DFT results

When a neutral missing Pd atom in PtPd₆Cu in Fm3̄m (32 atoms per supercell) is calculated with DFT (r2SCAN), the average outward relaxation of the first-neighbor shell around the defect is -0.052 Å and the maximum host-atom displacement is 0.077 Å.

When Zn substituting for Ni in BaNi2Al9 in P6/mmm (1 in 4) is calculated with rev-vdW-DF2 (remark: doubtful: it includes the strain energy of another functional's geometry), the substitutional energy is 2.75 eV.